DFT results

Q: What does r²SCAN+rVV10 give for O5SbV [C2/c]?
A: The heat of formation is -2.01 eV atom⁻¹.

Q: What does PBEsol give for BaCuMgNa [P4/nmm]?
A: The heat of formation is -0.02 eV atom⁻¹.

Q: What does HSE06+D3 give for BrGeI [R-3m]?
A: The heat of formation is -0.43 eV atom⁻¹.

Q: What does r²SCAN+rVV10 give for K2BeO2 [P21/c]?
A: The heat of formation is -2.03 eV atom⁻¹.

Task: estimate the r2SCAN result for Al4SmSr [F-43m].
Answer: heat of formation -0.40 eV atom⁻¹

Q: What does r2SCAN give for Ca3IrPt2Sr3 [P-62m]?
A: The heat of formation is -0.62 eV atom⁻¹.

Task: estimate the HSE06+D3 result for BiCl5Hg4S2 [P2_1].
Answer: heat of formation -0.70 eV atom⁻¹

Task: estimate the r2SCAN result for O5Ra2Sc2 [P4/mmm].
Answer: heat of formation -3.30 eV atom⁻¹

Task: estimate the r2SCAN result for La4Ni2ZnSn [I4/mcm].
Answer: heat of formation -0.44 eV atom⁻¹

Q: What does r2SCAN give for layered antiperovskite Br3Li7O2 [I4/mmm]?
A: The heat of formation is -1.84 eV atom⁻¹.

Task: estimate the r²SCAN+rVV10 result for K3OI [Pm-3m].
Answer: heat of formation -1.44 eV atom⁻¹

Task: estimate the r2SCAN result for La3Au4Ge4 [P-4m2].
Answer: heat of formation -0.82 eV atom⁻¹

Q: What does r2SCAN give for K2ZrF6 [C2/c]?
A: The heat of formation is -3.70 eV atom⁻¹.

Q: What does r²SCAN+rVV10 give for Be2F6Hg [C2/c]?
A: The heat of formation is -2.86 eV atom⁻¹.

Q: What does r2SCAN give for Mg3Pd13Sb2 [I4/mmm]?
A: The heat of formation is -0.43 eV atom⁻¹.

Q: What does PBE give for BaCo2Ge2 [I4/mmm]?
A: The heat of formation is -0.38 eV atom⁻¹.

Q: What does r²SCAN+rVV10 give for CsRu2Sb2 [I4/mmm]?
A: The heat of formation is -0.21 eV atom⁻¹.

Q: What does r2SCAN give for K3ScV2O8 [P-3m1]?
A: The heat of formation is -2.80 eV atom⁻¹.

Q: What does r2SCAN give for EuGaGeH [P3m1]?
A: The heat of formation is -0.61 eV atom⁻¹.

Task: estimate the r2SCAN result for B4Ir4Th [P4_2/n].
Answer: heat of formation -0.63 eV atom⁻¹

Q: What does r²SCAN+rVV10 give for Br3KSn [R-3]?
A: The heat of formation is -1.27 eV atom⁻¹.

Task: estimate the r²SCAN+rVV10 result for Ac2BaPd2Pt [Cmcm].
Answer: heat of formation -0.87 eV atom⁻¹

Q: What does r²SCAN+rVV10 give for YAuS2 [P63/mmc]?
A: The heat of formation is -1.46 eV atom⁻¹.

Q: What does PBE give for BaNi [P6_3/mmc]?
A: The heat of formation is 0.01 eV atom⁻¹.

Task: estimate the r2SCAN result for AuBe55 [P-6].
Answer: heat of formation 0.00 eV atom⁻¹

Q: What does r2SCAN give for Au2HgTh [Pmmn]?
A: The heat of formation is -0.60 eV atom⁻¹.

Task: estimate the r2SCAN result for ErNi2Sn2 [P2_1/m].
Answer: heat of formation -0.47 eV atom⁻¹

Task: estimate the PBEsol result for Ge2IrLa [Immm].
Answer: heat of formation -0.84 eV atom⁻¹

Task: estimate the PBE result for InY2 [P6_3/mmc].
Answer: heat of formation -0.40 eV atom⁻¹

Task: estimate the r2SCAN result for CrB-type PtZr.
Answer: heat of formation -1.21 eV atom⁻¹
As measured, it has a formation enthalpy of -190 kJ/mol.

Task: estimate the r2SCAN result for PuHfNi2 [Amm2].
Answer: heat of formation -0.29 eV atom⁻¹

Q: What does HSE06 give for Ba3PbNd8Pd4O20 [Pnc2]?
A: The heat of formation is -2.59 eV atom⁻¹.